Crystal, Symmetry, Functional, Result
γ-Y2Si2O7, -, HSE06, calculated least direct gap 6.80 eV
BaCeO2(O2), P42/mmc, r2SCAN, calculated band gap 2.03 eV